1. 3R-TaSe2 [R3m]: r2SCAN+rVV10 vibrational free energy at 50 K 30 meV per atom, vibrational free energy at 100 K 26 meV per atom, vibrational free energy at 200 K 6 meV per atom, vibrational free energy at 298 K -24 meV per atom, vibrational free energy at 1000 K -401 meV per atom
2. Ba6Mg23 [Fm-3m]: r²SCAN vibrational free energy at 50 K 26 meV per atom, vibrational free energy at 100 K 22 meV per atom, vibrational free energy at 200 K 0.0 meV per atom, vibrational free energy at 298 K -33 meV per atom, vibrational free energy at 600 K -178 meV per atom, vibrational free energy at 1000 K -430 meV per atom
3. K2PdF4 [C2/m]: r²SCAN vibrational free energy at 50 K 41 meV per atom, vibrational free energy at 100 K 37 meV per atom, vibrational free energy at 200 K 20 meV per atom, vibrational free energy at 298 K -7 meV per atom, vibrational free energy at 600 K -130 meV per atom, vibrational free energy at 1000 K -351 meV per atom
4. half-Heusler HfPdSn [F-43m]: r²SCAN vibrational free energy at 50 K 26 meV per atom, vibrational free energy at 100 K 21 meV per atom, vibrational free energy at 200 K 0.0 meV per atom, vibrational free energy at 298 K -33 meV per atom, vibrational free energy at 600 K -177 meV per atom, vibrational free energy at 1000 K -427 meV per atom
5. Ag3AsO4 [R3c]: r²SCAN vibrational free energy at 50 K 50 meV per atom, vibrational free energy at 100 K 45 meV per atom, vibrational free energy at 200 K 24 meV per atom, vibrational free energy at 298 K -5 meV per atom, vibrational free energy at 600 K -132 meV per atom, vibrational free energy at 1000 K -358 meV per atom
6. LiH2AsO4 [Pna21]: r²SCAN vibrational free energy at 50 K 132 meV per atom, vibrational free energy at 100 K 130 meV per atom, vibrational free energy at 200 K 123 meV per atom, vibrational free energy at 298 K 110 meV per atom, vibrational free energy at 600 K 43 meV per atom, vibrational free energy at 1000 K -93 meV per atom
7. Heusler Co2MnGa [Fm-3m]: r²SCAN vibrational free energy at 50 K 40 meV per atom, vibrational free energy at 100 K 38 meV per atom, vibrational free energy at 200 K 26 meV per atom, vibrational free energy at 298 K 3 meV per atom, vibrational free energy at 600 K -108 meV per atom, vibrational free energy at 1000 K -314 meV per atom
8. YCl4 [C2/m]: r2SCAN+rVV10 vibrational free energy at 50 K 27 meV per atom, vibrational free energy at 100 K 20 meV per atom, vibrational free energy at 200 K -6 meV per atom, vibrational free energy at 298 K -43 meV per atom, vibrational free energy at 600 K -199 meV per atom, vibrational free energy at 1000 K -465 meV per atom